First-principles data

surface with Br-Si-O-Si(O)-H dimer units / r²SCAN ΔSCF with a full core hole / O 1s BE shift -0.61 eV / Si 2p core-level shift of the left atom 1.67 eV
+1.5%-strained HO–Si–CH<sub>2</sub>–Si(O)(O)–F dimer structure / r²SCAN ΔSCF with a full core hole / O 1s BE shift -0.04 eV / shift in 2p binding energy of the Si atom on the right 3.36 eV